Ca2MgAsSb [Cmc21], (100) surface, 4.4 Å film / DFT-HSE06 / mean distance to the nearest neighbour: 2.756 Å / distance between the film's outermost nuclei: 2.557 Å / shortest distance between two atoms: 2.624 Å
beryllium nitride, slab model of the (10-10) surface, thickness of about 7 Å, with substitution of the outermost Be by Mn / DFT-HSE06 / net moment: 0.7 μB per atom
CGe9(100) [No. 44], 7.7 Å thick / DFT-r2SCAN / surface energy: 1.0 J/m²
magnesium cadmium zinc telluride MgCdZn3Te5 [No. 44] / DFT-r2SCAN / volume: 31 Å³ per atom
Ti-Ru compound Ti3Ru [No. 71], (010) surface plane, 8.9 Å thick / DFT (LDA) / surface energy: 2.3 J/m²
MgHgSe2 [I-42d] / SevenNet-0 (machine-learned potential) / volume: 29 Å³ per atom
vanadium cobalt silicide VCo2Si3 [No. 160], (11-20) surface plane, 3.7 Å thick / DFT (LDA) / density of states within about 0.2 eV of the Fermi level: 0.850 states/eV per atom
Cd3SeTe5Zn3 [No. 156], neutral tellurium vacancy (site 4 of 5), supercell size: 36 atoms / DFT-r2SCAN / mean outward shift of the defect site's first shell of neighbours: -0.645 Å / largest shift of a host atom: 0.712 Å
Ti2Nb2GaC3 [P63/mmc], Zr substituting for Ti, 25% Zr / LDA+SOC / density of states within about 0.4 eV of the Fermi level: 0.458 states/eV per atom
scandium hafnium nitride ScHf5N6 [No. 12], neutral hafnium vacancy (site 3 of 3), supercell size: 36 atoms / DFT-r2SCAN / mean outward shift of the defect site's first shell of neighbours: 0.095 Å / largest shift of a host atom: 0.119 Å
cubic yttria [No. 206], gold dopant on an yttrium site (site 1 of 2), 1 out of 16 / DFT-r2SCAN / theoretical widest gap near the Fermi level: 2.022 eV / theoretical gap between filled and empty levels: 1.160 eV [experimental value: undoped Y2O3 (Ia-3): band gap = 5.6 eV (approximate)]
yttrium hafnium germanide YHfGe [No. 129], zirconium dopant on a hafnium site, 1 out of 8 / DFT-r2SCAN / density of states within about 0.4 eV of the Fermi level: 0.690 states/eV per atom
Li [Immm] / DFT-PBEsol / density of states within about 0.4 eV of the Fermi level: 0.467 states/eV per atom
hafnium indium nitride Hf2InN [No. 166], arsenic dopant on a nitrogen site, 1 out of 7 / DFT-PBEsol / density of states within about 0.4 eV of the Fermi level: 0.385 states/eV per atom
PtPd12In3 [P4/mmm], neutral In vacancy (site 2 of 2), 32-atom cell / DFT-PBEsol / density of states within about 0.4 eV of the Fermi level: 1.069 states/eV per atom
SrLuCuSe3 [Cmcm], Zn substituting for Cu, 1 in 6 / DFT-r2SCAN / lattice constant a: 4.044 Å / lattice constant b: 13.56 Å / lattice constant c: 10.45 Å / mean distance from the doped site to its 4 nearest neighbours: 2.442 Å / change in volume per atom: 0.521 %
ScIn2Al3N6 [Cm] / RS-DDH / theoretical widest gap near the Fermi level: 3.016 eV / theoretical gap between filled and empty levels: 3.016 eV
Sb4Se3 [No. 166], neutral selenium vacancy (6-fold site), antimony-rich, 28 atoms/cell / BLYP+D3 (remark: doubtful: it includes the strain energy of another functional's geometry) / defect formation energy: 1.7 eV
scandium copper sulfide Sc5CuS8 [No. 216], neutral scandium vacancy (6-fold site), supercell size: 28 atoms / BEEF-vdW (remark: doubtful: the moment doesn't fit the electron count, so bands are partly filled on this k-mesh) / net spin moment of the cell: 0.638 μB / largest spin moment on one atom: 0.118 μB
Pd-Zn compound PdZn5 [No. 189] / DFT (LDA) / density of states within about 0.4 eV of the Fermi level: 0.249 states/eV per atom
FrKCl2 [R-3m] / DFT-HSE06 / theoretical band gap: 5.8 eV
InS2Te [No. 166] / SevenNet-l3i5 (machine-learned potential) / lowest optical phonon at the zone centre (negative if imaginary): -29.81 cm⁻¹
U-Pt-In compound U2Pt2In [No. 127], (100) surface plane, 7.7 Å thick / PBEsol+D3(BJ)-ATM (remark: not the ground state) / surface energy: 2.5 J/m²
L10 CoPt / PBEsol+SOC (remark: doubtful: it includes the strain energy of another functional's geometry) / energy of mixing from Co and Pt in the Fm-3m structure: -69.32 meV/atom
titanium niobium molybdenum nitride TiNbMo2N4 [No. 187], (11-20) surface plane, 7.1 Å thick / MACE-MPA-0 (machine-learned potential) / surface energy: 2.0 J/m²
titanium nickel tin antimonide Ti10NiSnSb4 [No. 5], neutral titanium vacancy (6-fold site), 32-atom simulation cell, with respect to the elemental phases / optPBE-vdW (remark: doubtful: it includes the strain energy of another functional's geometry) / defect formation energy: 1.4 eV
F4La2S2Sr [No. 139], tellurium dopant on a sulfur site, 1 out of 8 / DFT-r2SCAN / substitution energy: 2.0 eV
Cr3NbTi2N6 [P3m1], neutral N vacancy (site 6 of 6), 48-atom cell, from the pure elements / SevenNet-0 (machine-learned potential) / defect formation energy: 1.1 eV
Ti-W-Al compound Ti2WAl [No. 123], neutral aluminum vacancy, supercell size: 32 atoms / MS-PBEl / density of states within about 0.4 eV of the Fermi level: 0.740 states/eV per atom
Y-Rh-Ni-Ga compound YRh4NiGa2 [No. 123] / DFT-r2SCAN / density of states within about 0.4 eV of the Fermi level: 0.455 states/eV per atom / spin polarisation near the Fermi level: -43.07 % / largest spin moment on one atom: 1.008 μB
NO2Zr6 [No. 58], neutral nitrogen vacancy, supercell size: 36 atoms / DFT-HSE06 / density of states within about 0.4 eV of the Fermi level: 0.377 states/eV per atom
zirconium tantalum carbide ZrTaC2 [No. 129], (100) surface plane, 4.8 Å thick / DFT-r2SCAN / work function: 3.6 eV